{"compound": "AlCsO₈Se₂", "space_group": "P-3", "method": "HSE06", "calculated band gap [eV]": 5.9}
{"compound": "K2LiAsBr6", "space_group": "R-3", "method": "HSE06", "calculated band gap [eV]": 3.3}
{"compound": "double perovskite IrNaO₆Pr₂", "method": "HSE06", "remark": "4f levels left out", "calculated band gap [eV]": 1.6}
{"compound": "Br₁₂Ca₅Sr", "space_group": "C2/m", "method": "r2SCAN+rVV10", "calculated band gap [eV]": 5.0}
{"compound": "LiLaTh2N4", "space_group": "Cmcm", "method": "r2SCAN", "calculated band gap [eV]": 0.9}
{"compound": "Cl₆FeRb₂Sn", "space_group": "Immm", "method": "HSE06", "calculated band gap [eV]": 3.1}
{"compound": "O₁₀P₂PbV₂", "space_group": "P2₁/c", "method": "r2SCAN+U", "calculated band gap [eV]": 2.1}
{"compound": "O₄PRb₃", "space_group": "Pnma", "method": "HSE06", "calculated band gap [eV]": 5.4}
{"compound": "GdO₂SeTb", "space_group": "P3m1", "method": "HSE06", "remark": "4f levels left out", "calculated band gap [eV]": 3.2}
{"compound": "ordered Sr₀.₇₅Ca₁.₂₅CoFeO₆", "space_group": "P1", "method": "r2SCAN+U", "calculated band gap [eV]": 0.0}
{"compound": "AuMgZn₂", "space_group": "I-4m2", "method": "r2SCAN", "calculated band gap [eV]": 0.0}
{"compound": "ordered K₂.₅Li₀.₅As", "space_group": "P6₃/mmc", "method": "HSE06", "calculated band gap [eV]": 0.8}
{"compound": "Ga₂Ti₈V", "space_group": "Immm", "method": "r2SCAN", "calculated band gap [eV]": 0.0}
{"compound": "CoLaRu", "space_group": "Imma", "method": "HSE06", "calculated band gap [eV]": 0.0}
{"compound": "As₂MnNi₇Te₂", "space_group": "I4/mmm", "method": "r2SCAN", "calculated band gap [eV]": 0.0}
{"compound": "BaHfAs2", "space_group": "P63/mmc", "method": "HSE06", "calculated band gap [eV]": 0.0}
{"compound": "HInKSb", "space_group": "R3m", "method": "HSE06", "calculated band gap [eV]": 1.5}
{"compound": "C₂MnNaO₆", "space_group": "P-1", "method": "HSE06", "calculated band gap [eV]": 3.0}
{"compound": "CrFeGaMn", "space_group": "F-43m", "method": "r2SCAN", "calculated band gap [eV]": 0.0}
{"compound": "InCr2Se4", "space_group": "Fd-3m", "method": "HSE06", "calculated band gap [eV]": 0.0}
{"compound": "K₃N₆NpPa₂", "space_group": "C2/m", "method": "HSE06", "calculated band gap [eV]": 2.7}
{"compound": "Rb₂Se₃Ti", "space_group": "P-1", "method": "HSE06", "calculated band gap [eV]": 2.1}
{"compound": "ordered AgIn₀.₅Al₀.₅Te₂", "space_group": "I-4", "method": "HSE06", "calculated band gap [eV]": 1.5}
{"compound": "K₄NaO₁₂Pu₃", "space_group": "Im-3m", "method": "HSE06", "calculated band gap [eV]": 2.3}